{"formula": "CuOSc₂Zr", "sg": "P4/mmm, tetragonal", "xc": "MACE-MPA-0 (machine-learned potential)", "min. optical phonon freq. at Γ (imag. as negative) [cm⁻¹]": 67.85}
{"formula": "La4Cd3Ga", "sg": "R-3m", "xc": "DFT-HSE06", "min. optical phonon freq. at Γ (imag. as negative) [cm⁻¹]": 50.08}
{"formula": "L21 AlCo₂Mn", "case": "-0.8% (001) biaxial strain", "xc": "MACE-MPA-0 (machine-learned potential)", "min. optical phonon freq. at Γ (imag. as negative) [cm⁻¹]": 221.0}
{"formula": "AlGa₃P₂Sb₂", "sg": "P3m1, trigonal", "case": "uniaxial [112̄0] strain of -1%", "xc": "DFT-PBEsol", "min. optical phonon freq. at Γ (imag. as negative) [cm⁻¹]": 38.91}